DFT results

Si(110) slab with H atoms on the remaining surface sites, band of the Ge-H stretch of GeH3 bonded to Si (mixed with the Si-H stretch of SiH bonded to three Si; one mode per cell) at the reacting site before the step GeH3* → GeH* + H2(g) (at two bonded surface atoms (Si-GeH3 and Si-H)), lateral cell size 1.3 nm² | rev-vdW-DF2 | harmonic wavenumber 2101 cm-1
hydroxylated α-cristobalite SiO2(101) (single silanols, 4.9 OH/nm²), band of the O-H stretch of hydrogen-bonded OH bonded to Si (the higher in wavenumber of 2 such; one mode per cell) at the reacting site before the step O-Hf(C5H5)(NMe2)2* → O-HfH(C5H5)(NMe2)* + MeN=CH2 (earlier: HfCp(NMe2)3 binds at O-H and loses NMe2 as HNMe2), lateral cell size 1.6 nm² | r2SCAN+rVV10 (remark: such values missed their lab check in r2SCAN+rVV10) | harmonic wavenumber 3538 cm-1 | harmonic wavenumber with D in place of H 2578 cm-1